{"compound": "Cu(hfac)(cod) adsorbed on Al-terminated θ-CuAl2(001)", "system": "cod: 1,5-cyclooctadiene, hfac: hexafluoroacetylacetonate", "method": "r2SCAN+rVV10//rev-vdW-DF2", "remark": "the same calculation in rev-vdW-DF2 missed its lab check; a bond is so stretched that an adsorbate may be little more than its pieces; some starts fell apart, so it may be short-lived", "E_ads (negative if bound) [eV]": -3.27, "energy of formation from Cu(s), CH₄(g), H₂O(g), HF(g) and H₂(g) [eV]": 16.45}